Computed values

formula	symmetry	case	functional	remark	result
MnNi5	Cmmm	(010) surface, ending in 2 Ni over MnNi	r2SCAN	-	shift of the outer Ni atoms toward the vacuum, relative to the slab midplane -0.05 Å
orthorhombic diruthenium trisilicide	-	P incorporated on the Si sublattice, 8d site (0.07, 0.21, 0.94), growth conditions most favorable to the defect	r2SCAN with HSE06 band edges	further charges may be stable	formation energy (E_F = E_g/2) 0.40 eV
CuBeGaSe3	Cm	Al on Be's site	HSE06	further charges may be stable	transition level ε(+1/0) measured from the VBM 1.77 eV; transition level ε(+1/0) measured down from the CBM 0.02 eV
SrNi₂(PO₄)₂(011̄)	P1̄	O termination above O and O, from the bulk band edges	r2SCAN+U	-	electron affinity χ 3.33 eV
Y7ScO12	C2/c	(001) surface, ending in YO2 over YScO2, from the bulk band edges	r2SCAN	-	electron affinity χ 0.87 eV
Ba₂Zr₇O₁₆	R3̄	O vacancy, 18f (0.01, 0.29, 0.14)	r2SCAN with HSE06 band edges	further charges may be stable	ZPL (h⁺ capture at q = +1) 3.69 eV; relaxation energy E_rel (hole capture, initial charge +1) 1.21 eV; mean phonon energy E_ph for capture of a hole by the +1 charge state 52 meV; S (Huang–Rhys, lower bound) for h⁺ capture at q = +1 23.4; classical activation energy for non-radiative capture of a hole by the defect with charge +1 1.28 eV; peak photon energy emitted if hole capture by the +1 charge state is radiative 2.49 eV
CuAl(Te₀.₆₂₅Se₀.₃₇₅)₂	I4̄2d	statistically disordered mixed crystal	HSE06	-	band gap from the valence band maximum to the conduction band edge near k = (0.06, 0, 1) 2.36 eV
Mg₂In₂Se₅	P3̄m1	vanadium incorporated on the Mg sublattice, at the defect's most favorable μ limit	r2SCAN+rVV10 with HSE06 band edges	-	formation energy (E_F = E_g/2) -0.08 eV
Mg₄TeSe₂S	P4̄m2	Se vacancy	DD-RSH-CAM	-	transition level ε(+2/0) measured from the VBM 1.85 eV; transition level ε(+2/0) measured down from the CBM 1.79 eV; transition level ε(0/-1) measured from the VBM 3.45 eV; transition level ε(0/-1) measured down from the CBM 0.19 eV
Ba3(BO3)P	P63/mmc	C on P's site	r2SCAN with HSE06 band edges	-	FWHM at 300 K of the luminescence from hole capture by a centre of charge -1 0.46 eV
Ca₅Ga₆O₁₄	Cmc2₁	Cl incorporated on the O sublattice, 8b (0.16, 0.15, 0.91)	r2SCAN with HSE06 band edges	-	N_unpaired (q = +1) 0.00; N_unpaired (q = 0) 1; N_unpaired (q = -1) 0.00
Sr2CrSbO6	C2/m	neutral O vacancy, site 4i at 0.25 0 0.2, O-rich	r2SCAN+U	-	change in total magnetic moment 0.0 Bohr magnetons
La₂Ag₂O₂TeSe	P4mm	Zr incorporated on the La sublattice, 1b (0.5, 0.5, 0.6)	HSE06	-	transition level ε(+1/0) measured from the VBM 1.78 eV; transition level ε(+1/0) measured down from the CBM 0.26 eV
CuInGeSe₄(100)	I4̄	half a plane of Se termination above half a plane of Se and CuInGe, from the bulk band edges	r2SCAN+rVV10	-	IP 5.88 eV
Y(SeO₄)F	C2/m	neutral Se vacancy, Se-rich limit	r2SCAN	-	change in total magnetic moment 0.0 Bohr magnetons
LaPd₃S₄	Pm3̄n	-	r2SCAN	-	shortest Pd–S distance 2.39 Å; shortest La–S distance 2.93 Å